{"compound": "amorphous In-Ga-Zn oxide (In:Ga:Zn = 3:2:1)", "system": "O atom (bonded to 2 Ga and 1 Zn; 3.99 Å from the defect) at interstitial H (charge -1; as a hydroxyl; nearest metals Zn at 2.4 Å, Zn at 2.6 Å, Ga at 2.7 Å, In at 2.7 Å and In at 3.0 Å)", "method": "r²SCAN", "remark": "not checked against measurements; a learned potential made the glass; metals trap two of the electrons, and in HSE06 such forms are almost never as stable as charge +1; includes a lasting rearrangement of the glass; without the cell's charged background, about 0.2 eV higher per unit of positive charge; with the core hole its sign may differ", "initial-state O 1s core-level shift (CLS) from the mean O binding energy in the defect-free film [eV]": 0.20, "ΔEB(O 1s, initial state) with respect to the same site in the defect-free cell [eV]": -0.10}
{"compound": "amorphous In-Zn oxide (In:Zn = 2:1)", "system": "O atom (bonded to 3 In and 1 Zn; 3.23 Å from the defect) at an O vacancy (charge +2; the missing O was bonded to 3 In; nearest metals In at 1.9 Å, In at 2.2 Å, In at 2.5 Å, In at 3.0 Å and In at 3.2 Å)", "method": "r²SCAN", "remark": "not checked against measurements; a learned potential made the glass; without the cell's charged background, about 0.2 eV higher per unit of positive charge; with the core hole its sign may differ", "initial-state O 1s core-level shift (CLS) from the mean O binding energy in the defect-free film [eV]": -0.15, "ΔEB(O 1s, initial state) with respect to the same site in the defect-free cell [eV]": 0.14}
{"compound": "amorphous In-Ga-Zn-O (In:Ga:Zn = 2:3:1)", "system": "O atom (bonded to 1 In and 2 Ga; to 2 In and 2 Ga without the defect; 2.22 Å from the defect) at an O vacancy holding two H (charge +2; as one H on metal and a hydroxyl; the missing O was bonded to 2 In and 2 Ga; nearest metals Ga at 1.9 Å, Ga at 2.4 Å, In at 2.5 Å, In at 3.0 Å and In at 3.4 Å)", "method": "r²SCAN", "remark": "not checked against measurements; a learned potential made the glass; without the cell's charged background, about 0.2 eV higher per unit of positive charge; with the core hole its sign may differ", "initial-state O 1s core-level shift (CLS) from the mean O binding energy in the defect-free film [eV]": 0.14, "ΔEB(O 1s, initial state) with respect to the same site in the defect-free cell [eV]": 0.61}
{"compound": "indium zinc oxide (amorphous, 1 In per 2 Zn)", "system": "O atom (bonded to 2 In and 2 Zn; 2.80 Å from the defect) at an O vacancy holding two H (charge +2; as one H on metal and a hydroxyl; the missing O was bonded to 1 In and 3 Zn; nearest metals Zn at 1.9 Å, Zn at 2.0 Å, In at 2.2 Å, Zn at 2.2 Å and Zn at 2.8 Å)", "method": "r²SCAN", "remark": "not checked against measurements; a learned potential made the glass; without the cell's charged background, about 0.2 eV higher per unit of positive charge; with the core hole its sign may differ", "initial-state O 1s core-level shift (CLS) from the mean O binding energy in the defect-free film [eV]": 0.16, "ΔEB(O 1s, initial state) with respect to the same site in the defect-free cell [eV]": 0.03}
{"compound": "amorphous InGaZnO4 (cooled at 3 K/ps)", "system": "O atom (bonded to 2 In and 1 Ga; 2.71 Å from the defect) at an O vacancy with one H 3.6 Å away (charge -1; as H on metal; the missing O was bonded to 2 In and 1 Zn; the metals nearest to the vacant site are Zn at 1.4 Å, Ga at 1.5 Å, In at 2.4 Å, Zn at 2.9 Å and Zn at 3.5 Å)", "method": "r²SCAN", "remark": "not checked against measurements; a learned potential made the glass; metals trap two of the electrons, and in HSE06 such forms are almost never as stable as charge +1; without the cell's charged background, about 0.2 eV higher per unit of positive charge; with the core hole its sign may differ", "initial-state O 1s core-level shift (CLS) from the mean O binding energy in the defect-free film [eV]": 0.01, "ΔEB(O 1s, initial state) with respect to the same site in the defect-free cell [eV]": -0.03}
{"compound": "gallium zinc oxide (amorphous, 5 Ga per 1 Zn)", "system": "O atom (neighbours Ga at 1.82 Å (which has 4 O), Ga at 1.84 Å (3 O), Ga at 1.88 Å (5 O); 2.59 Å from the defect) at an O vacancy holding two H (charge 0; as two H on metals; the missing O was bonded to 3 Ga; nearest metals Ga at 1.7 Å, Ga at 1.9 Å, Ga at 2.3 Å, Ga at 3.3 Å and Ga at 3.4 Å)", "method": "r²SCAN", "remark": "not checked against measurements; a learned potential made the glass; with the core hole its sign may differ", "initial-state O 1s core-level shift (CLS) from the mean O binding energy in the defect-free film [eV]": -0.16, "ΔEB(O 1s, initial state) with respect to the same site in the defect-free cell [eV]": -0.37}
{"compound": "amorphous In-Ga-Zn-O (In:Ga:Zn = 3:1:1)", "system": "O atom (bonded to 3 In and 1 Zn; 3.75 Å from the defect) at interstitial H (charge -1; as H on metal; nearest metals Zn at 1.9 Å, In at 1.9 Å, In at 2.1 Å, In at 3.1 Å and In at 3.2 Å)", "method": "r²SCAN", "remark": "not checked against measurements; a learned potential made the glass; usually not the lowest form at this charge; includes a lasting rearrangement of the glass; without the cell's charged background, about 0.2 eV higher per unit of positive charge; with the core hole its sign may differ", "initial-state O 1s core-level shift (CLS) from the mean O binding energy in the defect-free film [eV]": 0.02, "ΔEB(O 1s, initial state) with respect to the same site in the defect-free cell [eV]": -0.04}
{"compound": "amorphous In-Ga oxide (In:Ga = 1:5)", "system": "O atom (neighbours Ga at 1.87 Å (which has 5 O), Ga at 1.94 Å (5 O), In at 2.08 Å (5 O)), defect-free, quenched sample 6", "method": "r²SCAN", "remark": "not checked against measurements; a learned potential made the glass", "initial-state O 1s core-level shift (CLS) from the mean O binding energy in the defect-free film [eV]": -0.44}
{"compound": "amorphous In-Ga-Zn-O (In:Ga:Zn = 2:1:3)", "system": "O atom (bonded to 1 In and 2 Ga; 2.95 Å from the defect) at an O vacancy (charge 0; the missing O was bonded to 1 In and 3 Zn; nearest metals In at 1.4 Å, Zn at 1.9 Å, Zn at 2.0 Å, Zn at 2.2 Å and Zn at 3.2 Å)", "method": "r²SCAN", "remark": "not checked against measurements; a learned potential made the glass; with the core hole its sign may differ", "initial-state O 1s core-level shift (CLS) from the mean O binding energy in the defect-free film [eV]": 0.07, "ΔEB(O 1s, initial state) with respect to the same site in the defect-free cell [eV]": -0.20}
{"compound": "indium zinc oxide (amorphous, 1 In per 5 Zn)", "system": "O atom (bonded to 5 Zn; to 4 Zn without the defect; 3.32 Å from the defect) at interstitial H (charge -1; as H on metal; nearest metals Zn at 1.6 Å, Zn at 1.8 Å, Zn at 2.2 Å, Zn at 3.3 Å and Zn at 3.3 Å)", "method": "r²SCAN", "remark": "not checked against measurements; a learned potential made the glass; usually not the lowest form at this charge; includes a lasting rearrangement of the glass; without the cell's charged background, about 0.2 eV higher per unit of positive charge; with the core hole its sign may differ", "initial-state O 1s core-level shift (CLS) from the mean O binding energy in the defect-free film [eV]": 0.09, "ΔEB(O 1s, initial state) with respect to the same site in the defect-free cell [eV]": 0.03}
{"compound": "amorphous In-Ga-Zn-O (In:Ga:Zn = 5:1:6)", "system": "O atom (bonded to 2 In and 1 Zn; 3.43 Å from the defect) at an O vacancy (charge +2; the missing O was bonded to 4 Zn; nearest metals Zn at 2.5 Å, Zn at 2.6 Å, Zn at 2.6 Å, Zn at 2.9 Å and Zn at 3.0 Å)", "method": "r²SCAN", "remark": "not checked against measurements; a learned potential made the glass; without the cell's charged background, about 0.2 eV higher per unit of positive charge; with the core hole its sign may differ", "initial-state O 1s core-level shift (CLS) from the mean O binding energy in the defect-free film [eV]": -0.31, "ΔEB(O 1s, initial state) with respect to the same site in the defect-free cell [eV]": 0.29}
{"compound": "amorphous In-Ga oxide (In:Ga = 2:1)", "system": "O atom (bonded to 3 In; 3.63 Å from the defect) at interstitial H (charge -1; as a hydroxyl; nearest metals In at 2.5 Å, Ga at 2.6 Å, In at 2.6 Å, In at 2.7 Å and In at 3.3 Å)", "method": "r²SCAN", "remark": "not checked against measurements; a learned potential made the glass; metals trap two of the electrons, and in HSE06 such forms are almost never as stable as charge +1; without the cell's charged background, about 0.2 eV higher per unit of positive charge; with the core hole its sign may differ", "initial-state O 1s core-level shift (CLS) from the mean O binding energy in the defect-free film [eV]": -0.56, "ΔEB(O 1s, initial state) with respect to the same site in the defect-free cell [eV]": 0.16}
{"compound": "amorphous In-Ga-Zn oxide (In:Ga:Zn = 1:2:1)", "system": "O atom (bonded to 2 Ga and 1 Zn; 3.84 Å from the defect) at an O vacancy (charge +2; the missing O was bonded to 2 In, 1 Ga and 1 Zn; nearest metals Ga at 2.1 Å, In at 2.3 Å, Zn at 2.6 Å, In at 3.1 Å and Zn at 3.3 Å)", "method": "r²SCAN", "remark": "not checked against measurements; a learned potential made the glass; without the cell's charged background, about 0.2 eV higher per unit of positive charge; with the core hole its sign may differ", "initial-state O 1s core-level shift (CLS) from the mean O binding energy in the defect-free film [eV]": 0.01, "ΔEB(O 1s, initial state) with respect to the same site in the defect-free cell [eV]": 0.17}
{"compound": "amorphous In-Ga-Zn oxide (In:Ga:Zn = 3:1:2)", "system": "O atom (bonded to 3 In and 1 Zn; 3.96 Å from the defect) at interstitial H (charge -1; as H on metal; nearest metals Zn at 1.7 Å, In at 1.9 Å, In at 2.2 Å, In at 2.8 Å and In at 3.2 Å)", "method": "r²SCAN", "remark": "not checked against measurements; a learned potential made the glass; usually not the lowest form at this charge; without the cell's charged background, about 0.2 eV higher per unit of positive charge; with the core hole its sign may differ", "initial-state O 1s core-level shift (CLS) from the mean O binding energy in the defect-free film [eV]": -0.35, "ΔEB(O 1s, initial state) with respect to the same site in the defect-free cell [eV]": 0.02}
{"compound": "amorphous In-Ga-Zn-O (In:Ga:Zn = 1:4:1)", "system": "O atom (bonded to 1 In and 2 Ga; 2.71 Å from the defect) at an O vacancy (charge +2; the missing O was bonded to 1 In and 2 Ga; nearest metals Ga at 2.6 Å, In at 2.6 Å, Ga at 2.8 Å, Ga at 3.0 Å and Ga at 3.2 Å)", "method": "r²SCAN", "remark": "not checked against measurements; a learned potential made the glass; without the cell's charged background, about 0.2 eV higher per unit of positive charge; with the core hole its sign may differ", "initial-state O 1s core-level shift (CLS) from the mean O binding energy in the defect-free film [eV]": 0.73, "ΔEB(O 1s, initial state) with respect to the same site in the defect-free cell [eV]": 0.42}
{"compound": "indium zinc oxide (amorphous, 5 In per 1 Zn)", "system": "O atom (bonded to 3 In and 1 Zn; 3.04 Å from the defect) at interstitial H (charge -1; as H on metal; nearest metals In at 1.7 Å, In at 1.8 Å, In at 2.7 Å, Zn at 3.4 Å and Zn at 3.6 Å)", "method": "r²SCAN", "remark": "not checked against measurements; a learned potential made the glass; usually not the lowest form at this charge; without the cell's charged background, about 0.2 eV higher per unit of positive charge; with the core hole its sign may differ", "initial-state O 1s core-level shift (CLS) from the mean O binding energy in the defect-free film [eV]": -0.14, "ΔEB(O 1s, initial state) with respect to the same site in the defect-free cell [eV]": -0.03}